Calculated properties

NbTiSSe₃ (P3m1) | DFT-LDA | formation enthalpy -1.0 eV atom⁻¹
SrAgZn2Ga (Imm2) | PET-OMAD-S (machine-learned potential) | formation enthalpy -0.3 eV atom⁻¹
Na₂Be₂AsP (Imma) | MACE-MPA-0 (machine-learned potential) | formation enthalpy -0.4 eV atom⁻¹
Rb2SnCl2I4 (C2/m) | hybrid DFT (HSE06) | formation enthalpy -1.2 eV atom⁻¹
HgHfI6 (R-3) | DFT-LDA (remark: doubtful: it includes the strain energy of another functional's geometry) | formation enthalpy -1.0 eV atom⁻¹
EuY₂O₄I (P4/mmm) | MACE-MPA-0 (machine-learned potential) | formation enthalpy -3.0 eV atom⁻¹
SrZrO2Se (P4mm) | DFT (r2SCAN) | formation enthalpy -3.1 eV atom⁻¹
K2LiYI6 (Fm-3m) | N12 | formation enthalpy -1.3 eV atom⁻¹
HgMg₃S₂Te₂ (R3m) | hybrid DFT (HSE06) | formation enthalpy -1.0 eV atom⁻¹
CeTaSbO (P4/nmm) | SevenNet-l3i5 (machine-learned potential) | formation enthalpy -1.4 eV atom⁻¹
InGa₂AlO₆ (R3̄) | PBEsol+D3(BJ) (remark: doubtful: it includes the strain energy of another functional's geometry) | formation enthalpy -2.1 eV atom⁻¹
ordered HfS₀.₂₅Se₁.₇₅ (P3m1) | optB86b-vdW (remark: doubtful: it includes the strain energy of another functional's geometry) | formation enthalpy -1.4 eV atom⁻¹
Ag2TiSTe2 (Cmc21) | DFT (PBEsol) (remark: doubtful: a reported test of magnetic order or of stability may not show what is said of it) | formation enthalpy -0.5 eV atom⁻¹
Hf₆Sc₂In (Immm) | rev-vdW-DF2 (remark: doubtful: it includes the strain energy of another functional's geometry) | formation enthalpy -0.1 eV atom⁻¹
SnPb₂SiO₈ (C2/m) | DFT (PBEsol) | formation enthalpy -1.5 eV atom⁻¹
CaLaAg2 (Fm-3m) | DFT (PBEsol) | formation enthalpy -0.3 eV atom⁻¹